Simulation summary

crystal	symmetry	method	heat of formation [eV/atom]
monoclinic Ni2Pd4Si7Ge	Cm, monoclinic	DFT (PBEsol)	-0.4
Ge6SnSi3C6	Pm	r2SCAN meta-GGA	0.4